First-principles data

We ran HSEsol on chalcopyrite CuGaS2 in I-42d (started as Cc) (remark: doubtful: it includes the strain energy of another functional's geometry) and found that its relative energy vs. the I-42d polymorph is -0.020 meV/atom.